First-principles data

Within r2SCAN+U, the (101) surface of CrNbO4 (space group Pbcn) is found to have a surface energy of 1.4 J/m2. Within r2SCAN+U with the gap of HSE06, with independent particles, the bismuth copper oxide BiCu2O4 (space group #10) is found to have an imaginary refractive index k of the film at 193 nm of 0.93 and a film n at 193 nm of 1.96.